Formula & Space group & System & Method & Remark & Formation energy [eV atom⁻¹] & lab value \\
\hline
Co$_2$Ir$_2$Rh & P4/m & superlattice with a 1 + 1 repeat & DFT (PBEsol) & - & 0.0 & - \\
Ir$_3$Rh$_3$Sn$_2$ & R$\bar{3}$m & superlattice with a 2 + 2 repeat & r2SCAN meta-GGA & - & -0.1 & - \\
In$_3$P$_2$As & I$\bar{4}$m2 & - & r2SCAN meta-GGA & - & -0.4 & - \\
MnFeW$_2$P$_4$ & P$\bar{6}$m2 & superlattice with a 2 + 2 repeat & DFT (PBEsol) & - & -0.6 & - \\
Fe$_3$C (triiron carbide) & P6$_3$22 & - & SevenNet-l3i5 (machine-learned potential) & - & 0.0 & Fe3C (Pnma): formation enthalpy = 5 kcal/mol (298 K) \\
Ba$_3$SSe$_2$ & P$\bar{3}$m1 & - & r2SCAN meta-GGA & - & -2.4 & - \\
ZrTiPt$_2$Ni$_2$Cd$_2$ & P$\bar{4}$m2 & superlattice with a 2 + 2 repeat & AM05 & doubtful: it includes the strain energy of another functional's geometry & -0.5 & - \\
LiPd$_2$ & Fd$\bar{3}$m & - & r2SCAN meta-GGA & - & -0.2 & - \\
Li$_4$SiGeTe$_6$ & Pmm2 & superlattice with a 2 + 2 repeat & DFT (PBEsol) & - & -0.5 & - \\
Sc$_2$Ti$_2$GaGe & P4mm & superlattice with a 1 + 1 repeat & DFT (PBEsol) & - & -0.6 & - \\
Mg$_3$Cd$_3$S$_2$Te$_4$ & Cm & - & revTPSS & doubtful: it includes the strain energy of another functional's geometry & -0.8 & - \\
full-Heusler Fe$_2$TiGe & Fm$\bar{3}$m & - & r2SCAN meta-GGA & - & -0.3 & - \\
YScTa$_2$Ir$_4$Sb$_4$ & Pm & superlattice with a 1 + 1 repeat & r2SCAN meta-GGA & - & -0.9 & - \\
MnPd$_4$Ni$_3$ & I4/mmm & - & DFT (PBEsol) & - & 0.0 & - \\
Pd$_4$CoNi & P4/nmm & - & PET-OMat-S (machine-learned potential) & - & 0.0 & - \\
Hf$_2$ZrTiN$_2$ & P2/m & superlattice with a 2 + 2 repeat & HSE06 hybrid DFT & - & -1.3 & - \\